DFT results

r2SCAN gives AlSc2Si2 in P4/mbm a plasma energy ħω_p of 3.3 eV, a r.m.s. band velocity at the Fermi level of 0.49 ×10⁶ m/s, a spin-summed Fermi-level DOS of 0.31 per eV per atom, a λep of 0.27, an electron–phonon transport coupling constant λtr of 0.29 and a phonon energy at which the cumulative transport electron-phonon coupling reaches half its total of 26 meV.